{"formula": "dehydrated amorphous SiO2 with strained, exposed Si sites and 1.4 free OH/nm²", "case": "C atom (in C8H11O2Si; bonded to 2 C and Si) of reacted SiPh(OMe)3 (split into C8H11O2Si (on O) and CH3O (on Si)), adsorbed at an areal density of 0.69/nm²", "xc": "r2SCAN on r2SCAN+rVV10 geometries", "remark": "one small patch, and a learned potential made the glass; the surface is metastable, as it has a lower form; other products may be lower", "ground-state q_Bader(C) [e]": -0.58, "Bader charge on C in the core-hole state, including the charge of the hole [e]": -1.48, "change in adsorbate Bader electron population from the ground state to the core-hole state (overestimates electron transfer)": 0.07}
{"formula": "Ru(0001) with one hcp-bound O atom per four top-layer Ru atoms (2×2 periodicity)", "case": "C atom (in C7H9; bonded to 3 H and C) of the adsorbed product of the step Ru(EtCp)2 → Ru(EtCp)* + EtCp*, adsorbed at an areal density of 0.99/nm²", "xc": "r2SCAN on r2SCAN+rVV10 geometries", "remark": "the product may have lower forms; the hole is probably overscreened in this small cell", "Bader charge on C in the core-hole state, including the charge of the hole [e]": -1.08, "change in adsorbate Bader electron population from the ground state to the core-hole state (overestimates electron transfer)": 0.72}
{"formula": "amorphous HfO2 with 6.7 OH per nm²", "case": "C atom (bonded to H, N and 2 C; one of 2 alike) of intact adsorbed SiH3(NiPr2), coverage 0.84 per nm²", "xc": "r2SCAN on r2SCAN+rVV10 geometries", "remark": "one small patch, and a learned potential made the glass", "ground-state q_Bader(C) [e]": 0.40, "Bader charge on C in the core-hole state, including the charge of the hole [e]": -0.71, "change in adsorbate Bader electron population from the ground state to the core-hole state (overestimates electron transfer)": 0.10, "range of initial-state C 1s core-level shifts among like atoms (max − min) [eV]": 0.05}